Calculations on MgRuO3 in R-3 (on the lattice of MgFeO3) with GGA-PBE yield a mean distance to the nearest neighbour of 1.938 Å and a mean distance from the Ru site to its 6 nearest neighbours of 1.987 Å.
With PBE+D3(BJ), we obtain for ZrSSe in C2/m (+1.5% uniaxial strain along [010], other dimensions held) a mean distance to the nearest neighbour of 2.594 Å, a shortest distance from Se to its first shell of neighbours of 2.676 Å and a longest distance from Se to its first shell of neighbours of 2.708 Å.
With GGA-PBE, we obtain for Sc4GaN5 in I4/mmm (on the lattice of Sc4InN5) a mean distance to the nearest neighbour of 2.242 Å and a mean distance from the Ga site to its 6 nearest neighbours of 2.259 Å.
With GGA-PBEsol, we obtain for a sheet of SnS a mean distance to the nearest neighbour of 2.557 Å, a height between the outermost atoms of 2.833 Å, a lattice constant a of 4.044 Å, a lattice constant b of 4.090 Å and a mean distance from the Sn site to its 3 nearest neighbours of 2.707 Å.
With GGA-PBEsol, we obtain for Fe5PtNi4 in P4/mmm (+1.8% shear strain between [100] and [001]) a mean distance to the nearest neighbour of 2.475 Å, a shortest distance from Fe to its first shell of neighbours of 2.466 Å and a longest distance from Fe to its first shell of neighbours of 2.674 Å.
Calculations on MoSiC2 in P6_3mc (+2% uniaxial strain along [0001], other dimensions held) with GGA-PBEsol yield a mean distance to the nearest neighbour of 1.943 Å, a shortest distance from C to its first shell of neighbours of 1.880 Å and a longest distance from C to its first shell of neighbours of 2.123 Å.
With GGA-PBE, we obtain for Mn2SO4 in P2/c (on the lattice of Zn2SO4) a mean distance to the nearest neighbour of 1.666 Å and a mean distance from the Mn site to its 4 nearest neighbours of 2.265 Å.
Calculations on Ga2SeS in R3m with PBE+D3(BJ) yield a mean distance to the nearest neighbour of 2.409 Å, a lattice constant a of 3.681 Å and a mean distance from the Ga site to its 4 nearest neighbours of 2.419 Å.
With GGA-PBE, we obtain for FeTi2CSn in P4/mmm (on the lattice of FeMn2CSn) a mean distance to the nearest neighbour of 2.101 Å and a mean distance from the Ti site to its 2 nearest neighbours of 1.938 Å.
Calculations on a freestanding sheet of Ti2S3Se with GGA-PBEsol yield a mean distance to the nearest neighbour of 2.414 Å, a height between the outermost atoms of 3.013 Å, a lattice constant a of 3.378 Å, a lattice constant b of 5.857 Å and a mean distance from the Ti site to its 6 nearest neighbours of 2.435 Å.
With r²SCAN, we obtain for La4Y2O9 in C2/m (-2.25% biaxial strain in the (100) plane, other dimensions held) a mean distance to the nearest neighbour of 2.299 Å, a shortest distance from La to its first shell of neighbours of 2.300 Å and a longest distance from La to its first shell of neighbours of 2.828 Å.
Calculations on InF3 in Pm-3m (on the lattice of ScF3) with GGA-PBEsol yield a mean distance to the nearest neighbour of 2.009 Å and a mean distance from the In site to its 6 nearest neighbours of 2.009 Å.